First-principles data

1. S diffusion along the coincidence interface of Ir(111) with Si-terminated 3C-SiC(111), matched at 4:3 surface cells, rotated by 30°, SiC strained by 1.9% and 1.9%: RPBE (remark: the same calculation in r2SCAN missed its lab check; an idealized interface) Em of the substitutional S–Ir vacancy pair along [-101] 1.99 eV, Em of the substitutional S–Ir vacancy pair along [1-21] 1.99 eV, diffusion barrier of the S interstitial or interstitialcy along [-101] 1.44 eV, diffusion barrier of the S interstitial or interstitialcy along [1-21] 1.44 eV
2. S diffusion along the Σ7 (321)[-111] symmetric tilt grain boundary in fcc Ir: r²SCAN (remark: this method missed its lab check) Em of the substitutional S–Ir vacancy pair along [-111] 1.72 eV, Em of the substitutional S–Ir vacancy pair along [1-45] 1.89 eV, diffusion barrier of the S interstitial or interstitialcy along [-111] 1.13 eV, diffusion barrier of the S interstitial or interstitialcy along [1-45] 1.55 eV